DFT results

Cs4Hg2ZnBi2 (C2/m)
functional: r2SCAN+rVV10
electron occupation of the 6s subshell per bismuth atom: 1.9
centre of gravity of the occupied Bi 6s states with respect to the top of the valence band: -9.90 eV
electron occupation of the 6p subshell per bismuth atom: 4.6
centre of gravity of the occupied Bi 6p states with respect to the top of the valence band: -0.89 eV